Computed values

DFT-r2SCAN run on Nb2VFe (space group P4/mmm) finished: mean imaginary part of the interband dielectric function from 800 to 2500 nm = 45
DFT-r2SCAN run on Cu3Ag2Zn4 (space group C2/m) finished: interband imaginary permittivity ε″ at 3 eV = 9.6, interband imaginary permittivity ε″ at 5 eV = 3.9
r²SCAN+rVV10 run on Sn2SbSe (space group P4/mmm) finished: interband imaginary permittivity ε″ at 3 eV = 13, interband imaginary permittivity ε″ at 5 eV = 3.2
DFT-r2SCAN run on MgPd2Ag (space group P4/mmm) finished: Pd quadrupolar coupling magnitude = 101 MHz, highest ν_NQR(Pd) = 28.8 MHz, silver electric field gradient (Vzz) = -3.85 ×10²¹ V/m², (Vxx − Vyy)/Vzz at the Ag site = 0.00